Calculated properties

Q: What does DFT (r2SCAN) give for CuY2LiGe2 (Pmmn)?
A: The density is 5.59 g/cm³, the cohesive energy is 4.35 eV/atom and the states at Fermi level is 0.14 per eV per atom.

Q: What does DFT (r2SCAN) give for Pd2LiH2 (I4/mmm)?
A: The density is 7.60 g/cm³, the cohesive energy is 3.17 eV/atom and the states at Fermi level is 0.177 per eV per atom.

Q: What does r²SCAN+U give for AuFeSr2O6 (C2/m)?
A: The density is 7.06 g/cm³.

Q: What does DFT (r2SCAN) give for potassium trimolybdate (K2Mo3O10) (C2/c)?
A: The density is 3.58 g/cm³ and the cohesive energy is 5.34 eV/atom.
In the lab, K2Mo3O10 (C2/c) shows a density of 3.64 g/cm³ (single crystal, X-ray density, X-ray diffraction).